Simulation summary

The (11-20) surface of Si2CGe (space group P3m1) (5.2 Å film) was studied in RPBE (remark: doubtful), where its density of states within about 0.2 eV of the Fermi level equals 0.082 states/eV per atom. Within LDA, TiMoN2 (space group P-3m1) is found to have a density of states within about 0.2 eV of the Fermi level of 0.260 states/eV per atom. Within PBEsol, the (010) face of Cu2NiPt (space group No. 8) (film thickness 6.6 Å) is found to have a density of states within about 0.2 eV of the Fermi level of 0.975 states/eV per atom, a spin polarisation near the Fermi level of -42.30 % and a largest spin moment on one atom of 0.581 μB. The (001) face of Al4Ni3 (space group No. 12) (film thickness 4.5 Å) was studied in PBEsol, where its density of states within about 0.2 eV of the Fermi level equals 0.600 states/eV per atom.